Computed values

We ran LDA on Au$_2$NiMg$_3$ (P4/mmm) and found that its formation energy is -0.46 eV per atom.
When LuAlC (Cmcm) is calculated with r2SCAN+SOC (remark: doubtful: it includes the strain energy of another functional's geometry), the formation energy is -0.61 eV per atom.
When PdHf$_2$Si$_2$ (C2/m) is calculated with r2SCAN, the formation energy is -0.89 eV per atom.
When Cr2Pt2AgAu3 (Fmmm) is calculated with MACE-MPA-0 (machine-learned potential), the formation energy is 0.02 eV per atom.
We ran SevenNet-0 (machine-learned potential) on Nb$_2$Au$_2$SeS$_5$ (Cm) and found that its formation energy is -0.51 eV per atom.
When FeV$_2$Ti (Immm) is calculated with MACE-MPA-0 (machine-learned potential), the formation energy is -0.16 eV per atom.
When W2Rh2CoAl5 (P1) (P1 order) is calculated with r2SCAN+rVV10 (remark: doubtful: it includes the strain energy of another functional's geometry), the formation energy is -0.46 eV per atom.
When V$_2$C (vanadium hemicarbide) (P$\bar{3}$m1) is calculated with OFR2, the formation energy is -0.58 eV per atom. When V2C (phase not stated) is measured, the formation enthalpy is -146 kJ/mol, or -0.504 eV/atom (298 K).
We ran PET-MAD-S 1.6 (machine-learned potential) on Pd$_2$Pt$_2$Ca$_2$P$_3$ (I$\bar{4}$m2) and found that its formation energy is -1.06 eV per atom.
We ran rev-vdW-DF2 on Bi$_2$Ga$_4$SeS (I$\bar{4}$m2) (remark: doubtful: it includes the strain energy of another functional's geometry) and found that its formation energy is -0.17 eV per atom.
When SnF$_2$O$_3$S$_2$ (P3$_1$21) is calculated with r2SCAN (remark: doubtful: it includes the strain energy of another functional's geometry), the formation energy is -1.23 eV per atom.
When Al$_3$Fe$_8$ (R$\bar{3}$m) (spins ferromagnetic) is calculated with r2SCAN, the formation energy is -0.19 eV per atom.